We ran RPBE on grain-boundary diffusion of C along the Σ11 (113)[1-10] symmetric tilt boundary of fcc Au (remark: the same calculation in r2SCAN missed its lab check) and found that its energy barrier for interstitial carbon migration parallel to [1-10] is 0.50 eV and its energy barrier for interstitial carbon migration parallel to [33-2] is 0.69 eV.

We ran r²SCAN+rVV10 on rescaled rev-vdW-DF2 geometries on interstitial S in the subsurface of Si/Ti-terminated Ti5Si3(0001) (S areal density 2.1 nm⁻², energetically preferred site in the top 2.15 Å of the solid) (remark: the same calculation in rev-vdW-DF2 missed its lab check on pure metals; the slab may have a lower magnetic state) and found that its energy change on absorbing S from H2S(g) and releasing H2(g) (negative if energetically favourable) is -2.97 eV and its energy with respect to surface-adsorbed S is 0.30 eV.

When the band of the Hf-O stretch of OH bonded to Hf and Zn (one mode per cell) at the reacting site after the step Hf-O-H* + ZnEt2 → Hf-O-ZnEt* + C2H6 (earlier: HfCl4 binds at O-H and loses Cl as HCl, then H2O replaces the grafted group's Cl with OH, releasing HCl (three times)) on α-cristobalite SiO2(101) with 4.9 single silanols per nm² (1.6 nm² cell) is calculated with rev-vdW-DF2 (remark: the product may have lower forms), the avg. bond length (stretching bonds) is 1.988 Å.

When the second intermediate in the aqueous cleavage of the Si-Si bond of SiF3-SiF3 (a cluster model of silicon) by HF2⁻ (3 further explicit waters, etchant at 1 mol/L, associative path; at this point: adduct) is calculated with B3LYP-D4/C-PCM, the Si(central)–Si(leaving) bond length is 2.404 Å.

We ran HSE06 on r²SCAN+rVV10 geometries on AlN:Sr,Zr (4.17 and 4.17 cat%, respectively), layered hexagonal structure with the layers fixed flat (unstressed, disorder represented by a single Al44Sr2Zr2N48 quasirandom cell) (remark: not checked against measurements) and found that its relative energy (wurtzite phase = 0) is 232.8 meV per formula unit.

We ran rev-vdW-DF2 on Al(N(CH3)2)3 adsorbed on Al-terminated RuAl(100) precovered with 5.0 Cl per nm² (slab cell with a surface area of 1.61 nm²) and found that its net QTAIM charge on the adsorbate is -0.11 e, its ΔΦ (after minus before adsorption) is -0.72 eV and its maximum harmonic vibrational wavenumber of the adsorbate is 3046 1/cm.

We ran r²SCAN+rVV10 on the polar Pca2₁ phase of Hf0.5Zr0.5O2 with 3.12 cat.% Zn and compensating vacancies on 1.56% of O sites ((001) film with ε_xx = ε_yy = +2% in the film plane, one Zr16Hf15ZnO63 SQS supercell, all polar units switched together via the tetragonal phase) (remark: not checked against measurements; the tetragonal structure is no minimum here, so the path may pass by others) and found that its energy of the switched state referenced to the as-built state, dopants staying on the same sites is 9.2 meV per formula unit and its c-axis spontaneous polarization, half the polarization change on switching is 42.1 μC/cm2.

We ran PBEsol on HSE06 geometries on Ga on Zr's site in monoclinic ZrO2 in P21/c (charge +2, spin 3/2, about C1 symmetry, nucleus: Ga with 5 O at 1.87 to 2.17 Å, part of the defect, 2.17 Å from the atom with the most spin) (remark: a lower, rearranged state exists; the isotropic part lacks core polarization) and found that its ⁶⁹Ga isotropic hyperfine coupling is -28.8 MHz and its b(⁶⁹Ga) (axial hf term, A∥ = a + 2b) is 0.49 MHz.